Computed values

According to PET-MAD-S 1.6 (machine-learned potential), Hg4SSeTe2 (#121) (remark: without LO-TO splitting) has a highest-frequency Γ mode without LO–TO splitting of 224 1/cm.